H-passivated Si(100)-2×1 with each dimer atom bonded to one H, reaction Si-H* + Hf(NMe2)4 → Si-Hf(NMe2)3* + HNMe2 (Hf(NMe2)4 = tetrakis(dimethylamido)hafnium) at a full inhibitor layer of butylphosphonic acid (bound by BuPO3H2 + H* → PC4H10O3* + H2; 5.1 per nm²), less one molecule per cell,, lateral cell area 1.18 nm², under 10 Pa of gas
functional: transition-state theory on rev-vdW-DF2//r2SCAN+rVV10
remark: not checked against measurements; a structure isn't fully relaxed; a surface atom is drawn up, over an unknown barrier; from a constrained structure, not a true saddle; its electronic state is in doubt; other bonds change too; the final products' energy is unknown; with estimated vibrations
lg(r_net / s⁻¹) per site, competing pathways excluded, T = 150 °C: -80.8
lg(r_net / s⁻¹) per site, competing pathways excluded, T = 250 °C: -66.5
lg(r_net / s⁻¹) per site, competing pathways excluded, T = 350 °C: -56.8

dissociative electron ionization of gaseous GeH2(C2H4) to GeH2⁺ (as an ion–neutral complex), C2H4 and 2 electrons
functional: PBE0-D3(BJ)//ωB97X-D3(BJ)
remark: not checked against measurements
thermodynamic threshold (T = 0 K): 9.72 eV

monoclinic AuAl (#11), 0.2 at% Al above stoichiometry, axes chosen so that β = 92°
functional: PBEsol + dilute-defect thermodynamics
remark: the same calculation in r2SCAN missed its lab check on diffusion in compounds; a lower path may exist
effective activation energy at 300 °C of diffusion by the Au vacancy, formation plus migration (across (001)): 1.75 eV
effective activation energy at 300 °C of diffusion by the Al antisite-vacancy pair, formation plus migration (across (001)): 1.64 eV
effective activation energy at 300 °C of diffusion by the Au antisite-vacancy pair, formation plus migration (across (001)): 4.32 eV
effective activation energy at 300 °C of diffusion by the divacancy, formation plus migration (across (001)): 2.44 eV
effective activation energy at 300 °C of diffusion by the Al interstitial, formation plus migration (across (001)): 2.32 eV

intermediate of the gas-phase reaction HfCl4 + SiH3OSiOSiH3 → Hf(SiCl(OSiH3)2)Cl3, singlet, with both the old and the new bonds; second reactant: a molecular model of a twofold Si, which is a silylene; surface modeled: silica
functional: ωB97M-V//ωB97X-D3(BJ)
remark: not checked against measurements
enthalpy change from the free reactants at 298 K: -105.5 kJ mol⁻¹

HfI4 adsorbed on the clean anatase TiO2(101) surface, adsorbed as the whole molecule, 0.86 per square nanometre
functional: r2SCAN+rVV10
shortest I_ads–Ti_surf bond distance: 2.82 Å
shortest Hf_ads–O_surf bond distance: 2.07 Å
largest change in Hf-I bond length on adsorption: 0.283 Å

clean Si(001)-2×1, strained by −1.5% in its plane, neutral C atom on Si's site, 2.29 nm² cell
functional: r2SCAN+rVV10
Hirshfeld charge of the C atom (in the sixth atomic layer): -0.26 e
Hirshfeld charge of the C atom (in the ninth atomic layer): -0.26 e

zinc-blende GaP (#216), interstitial N diffusion, path: the lowest for long-range travel, charge 0
functional: r²SCAN
remark: not checked against measurements
migration barrier at a hydrostatic volumetric strain of -1.5%: 1.413 eV
migration barrier at a hydrostatic volumetric strain of +1.5%: 1.426 eV
migration energy at -2% biaxial strain in the (001) plane for the most favorable orientation: 1.468 eV
migration energy at +2% biaxial strain in the (001) plane for the most favorable orientation: 1.455 eV
migration energy at -1% strain under uniaxial stress along [110], most favorable orientation: 1.459 eV
migration energy at +1% strain under uniaxial stress along [110], most favorable orientation: 1.429 eV

zinc-blende SiGe (F-43m), vacancy of Si next to interstitial H, an ordered alloy, charge 0, spin 1/2, about Cs symmetry, nucleus: Si with 4 Ge at 2.39 to 2.42 Å, 5.96 Å from the atom with the most spin, mean of 2 alike
functional: r2SCAN on HSE06 geometries
remark: the isotropic part lacks core polarization
²⁹Si a_iso: -19.6 MHz
silicon-29 dipolar hyperfine coupling constant (A∥ − A_iso)/2: -3.81 MHz

clean (111)-oriented copper surface, one impact of a neutral 25 eV H atom, normal incidence, impact parameters 0.71 and 1.90 Å to two top-layer Cu atoms, slab at 0 K, depth measured from the topmost host atom, positive inward
functional: r2SCAN molecular dynamics
remark: one trajectory, not a mean; leaves out the loss to the electrons, which may be larger
r(projectile–nearest atom) at t = 0.1 fs: 2.85 Å
r(projectile–nearest atom) at t = 1 fs: 2.25 Å
r(projectile–nearest atom) at t = 1.9 fs: 1.66 Å
r(projectile–nearest atom) at t = 2.8 fs: 1.13 Å
r(projectile–nearest atom) at t = 3.8 fs: 0.88 Å
r(projectile–nearest atom) at t = 4.8 fs: 1.29 Å

wurtzite GaN alloyed with Gd at 25% of the cation sites, fully relaxed Ga36Gd12N48 supercell, one special quasi-random structure
functional: r2SCAN+rVV10
remark: this method missed its lab check
high-frequency dielectric constant perpendicular to the c axis: 6.09
high-frequency relative permittivity ε_∞ along c: 6.14

NH2NH* fragmentation step giving NH2* + NH* on an Ir(111) slab
functional: optB88-vdW//rev-vdW-DF2
remark: the same calculation in rev-vdW-DF2 missed its lab check
forward barrier E_a,fwd, referenced to the adsorbed reactant: 0.61 eV

amorphous oxide with a metal composition of In:Ga:Zn = 10:1:1, O atom (bonded to 4 In at 2.11 to 2.44 Å), pristine structure from quench run 3
functional: r²SCAN
remark: such values missed their lab check; a learned potential made the glass
¹⁷O C_Q: 2.22 MHz
EFG asymmetry parameter η: 0.25

interstitially dissolved O in the subsurface region of IrAl(110) terminated by Al and Ir, least strongly bound atom of the O adlayer (9.8 nm⁻², 5 per cell), lowest-energy site at a depth of 2.15 to 4.3 Å, other adatoms remaining on the surface
functional: rev-vdW-DF2
remark: a whole plane shifted sideways, so it may depend on the slab's size; metastable, as a structure with a displaced host atom lies lower
height of O relative to the top atomic plane of the clean surface: -3.21 Å
O–Al nearest-neighbour distance: 1.85 Å
O–Ir nearest-neighbour distance: 2.05 Å
distance d_O–O to the nearest neighbouring O of the overlayer: 4.60 Å
AIM atomic charge q_O: -1.41 e

gaseous RhF2⁺, triplet, cation of: rhodium difluoride
functional: ωB97M-V//ωB97X-D3(BJ)
remark: the singlet is spin-contaminated, so the true gap is probably about twice this
electronic energy of the singlet state with respect to the triplet state: 0.35 eV

amorphous SiO2 surface bearing 4.1 OH groups per nm², reaction O-H* + HfCp2Me2 → O-Hf(C5H5)2Me* + CH4 (HfCp2Me2 = bis(cyclopentadienyl)dimethylhafnium) at a full inhibitor layer of butylphosphonic acid (bound by BuPO3H2 + OH* → PC4H10O3* + H2O; 3.4 per nm²), lateral cell area 1.45 nm², under 10 Pa of gas
functional: transition-state theory on ωB97M-V//r2SCAN+rVV10
remark: not checked against measurements; from a constrained structure, not a true saddle; one patch of a glass that a learned potential made; the final products' energy is unknown; the slab has a lower form; with estimated vibrations
lg(r_net / s⁻¹) per site, competing pathways excluded, T = 150 °C: -30.3
lg(r_net / s⁻¹) per site, competing pathways excluded, T = 250 °C: -24.9
lg(r_net / s⁻¹) per site, competing pathways excluded, T = 350 °C: -21.1

V_O in a-InGaZnO4 (cooling rate 270 K/ps), simulation cell of 168 atoms, sample ID 1
functional: HISS
remark: a learned potential made the glass; not checked against measurements; corrected for the glass's own relaxation
+2/0 transition level depth below the conduction band edge, from the global-minimum site of each charge state: 0.07 eV

orthorhombic LuSi (#63), 0.2 atomic percent excess silicon
functional: RPBE + transition-state theory with r2SCAN vibrations
remark: the same calculation in r2SCAN missed its lab check on diffusion in compounds; a lower path may exist
activation energy for net-transport (non-tracer) diffusion of whole formula units along the b axis at 300 °C: 3.25 eV
log10 of the mass-transport (not tracer) diffusion coefficient of whole formula units in cm²/s at 100 °C along the b axis: -45.5
log10 of the mass-transport (not tracer) diffusion coefficient of whole formula units in cm²/s at 300 °C along the b axis: -30.2
log10 of the mass-transport (not tracer) diffusion coefficient of whole formula units in cm²/s at 400 °C along the b axis: -25.9

gas-phase reaction W(NEtMe)6 + H2O → W(NEtMe)5(OH) + HNEtMe
functional: r2SCAN-D4//PBE0-D3(BJ)
remark: not checked against measurements
reaction enthalpy ΔH_r at T = 298 K: -52.7 kJ mol⁻¹

zinc-blende AlAs (F-43m), interstitial Cl, in the lowest form on its migration path
functional: r²SCAN
remark: not checked against measurements
relaxation volume in charge state +1 with the Fermi level at the valence band maximum: 22.9 Å³
Ω_rel for q = +1 with E_F at the conduction-band minimum: 19.8 Å³

Be-substituted rocksalt MgO (1 Be_Mg per 16-f.u. cell), (111) film coherently strained to VN, space group Cm
functional: LDA
remark: not checked against measurements
computed band-gap energy: 5.21 eV

hexagonal Ru (#194), free-standing (0001) nanofilm (thickness 1.07 nm), slab of 5 atomic layers, ordered N adlayer (7.9 atoms/nm²) on the top surface, 300 K, transport along [11-20]
functional: r²SCAN
remark: not checked against measurements
Sharvin conductance per unit width with E_F shifted by -0.2 eV: 16.4 G₀/nm
Sharvin conductance per unit width with E_F shifted by -0.1 eV: 16.5 G₀/nm
Sharvin conductance per unit width with E_F shifted by +0.1 eV: 16.5 G₀/nm
Sharvin conductance per unit width with E_F shifted by +0.2 eV: 17.3 G₀/nm

Rh substituting for Pt in free-standing monolayer 1T-PtSe2
functional: r2SCAN+rVV10
remark: such values missed their lab check
ε(+1/0) − E_v: -0.25 eV
E_c − ε(+1/0): 1.82 eV
CTL (+1/0) w.r.t. vacuum: -6.20 eV
ε(0/−1) − E_v: 0.52 eV
E_c − ε(0/−1): 1.05 eV
CTL (0/-1) w.r.t. vacuum: -5.43 eV

InAl7N8 (Cm), interstitial Ag, an ordered alloy
functional: r²SCAN
minimum Ag–N interatomic distance in charge state +1: 2.04 Å

gas-phase DI process e⁻ + AlH2(PH3) → 2e⁻ + AlH2⁺ + PH3
functional: PBE0-D3(BJ)//ωB97X-D3(BJ)
remark: not checked against measurements
thermodynamic threshold (T = 0 K): 7.90 eV